DFT results

[optB88-vdW//rev-vdW-DF2] the reaction CH3N* → CH2N* + H* on Si-terminated tetragonal WSi2(112) (remark: the same calculation in rev-vdW-DF2 missed its lab check; the surface itself rearranges): activation barrier relative to the adsorbed reactant = 1.42 eV
[LAK on r²SCAN geometries] Ge-substituted GaAs (F-43m, Ga-site dopant fraction 6.25%, dopant concentration 1.4×10²¹ cm⁻³), periodically repeated neutral dopants, lattice constants fixed at the undoped r2SCAN values, no SOC (remark: not checked against measurements): Fermi level relative to the conduction band minimum in the rigid-band model of the undoped host with the same number of electrons = 0.701 eV, electronic density of states at EF from the undoped band structure, rigidly filled with the same number of conduction electrons = 8.1e+21 per eV per cm³